First-principles data

Within HSE06 on r2SCAN geometries, the 12 Zn atoms in amorphous Ga-Zn oxide (Ga:Zn = 5:1) (defect-free, quenched sample 8) (remark: such values missed their lab check; a learned potential made the glass) is found to have an avg. ⁶⁷Zn QCC magnitude (C_Q, all sites) of 18.3 MHz, a magnitude of the ⁶⁷Zn quadrupole coupling constant C_Q averaged over the 9 atoms with 4 O nearest neighbors of 19.8 MHz and a magnitude of the ⁶⁷Zn quadrupole coupling constant C_Q averaged over the 3 atoms with 5 O nearest neighbors of 14.0 MHz.
Within r2SCAN meta-GGA, the 12 Zn atoms in a-In–Ga–Zn–O with cation ratio In:Ga:Zn = 1:4:1 (defect-free, quenched sample 5) (remark: such values missed their lab check; a learned potential made the glass) is found to have an avg. ⁶⁷Zn QCC magnitude (C_Q, all sites) of 23.6 MHz, a magnitude of the ⁶⁷Zn quadrupole coupling constant C_Q averaged over the 7 atoms with 4 O nearest neighbors of 26.2 MHz and a magnitude of the ⁶⁷Zn quadrupole coupling constant C_Q averaged over the 5 atoms with 5 O nearest neighbors of 19.9 MHz.
Within r2SCAN meta-GGA, the 36 Zn atoms in a-In–Ga–Zn–O with cation ratio In:Ga:Zn = 2:1:3 (defect-free, quenched sample 6) (remark: such values missed their lab check; a learned potential made the glass) is found to have an avg. ⁶⁷Zn QCC magnitude (C_Q, all sites) of 21.3 MHz, a magnitude of the ⁶⁷Zn quadrupole coupling constant C_Q averaged over the 26 atoms with 4 O nearest neighbors of 22.1 MHz and a magnitude of the ⁶⁷Zn quadrupole coupling constant C_Q averaged over the 10 atoms with 5 O nearest neighbors of 19.3 MHz.
The 48 Zn atoms in a-In–Ga–Zn–O with cation ratio In:Ga:Zn = 1:1:4 (defect-free, quenched sample 5) was studied in HSE06 on r2SCAN geometries (remark: such values missed their lab check; a learned potential made the glass), where its avg. ⁶⁷Zn QCC magnitude (C_Q, all sites) equals 22.9 MHz, its magnitude of the ⁶⁷Zn quadrupole coupling constant C_Q averaged over the 39 atoms with 4 O nearest neighbors equals 22.1 MHz and its magnitude of the ⁶⁷Zn quadrupole coupling constant C_Q averaged over the 8 atoms with 5 O nearest neighbors equals 22.2 MHz.
Within r2SCAN meta-GGA, the 12 Zn atoms in a-In–Ga–Zn–O with cation ratio In:Ga:Zn = 3:2:1 (defect-free, quenched sample 4) (remark: such values missed their lab check; a learned potential made the glass) is found to have an avg. ⁶⁷Zn QCC magnitude (C_Q, all sites) of 20.5 MHz, a magnitude of the ⁶⁷Zn quadrupole coupling constant C_Q averaged over the 7 atoms with 4 O nearest neighbors of 24.6 MHz and a magnitude of the ⁶⁷Zn quadrupole coupling constant C_Q averaged over the 5 atoms with 5 O nearest neighbors of 14.7 MHz.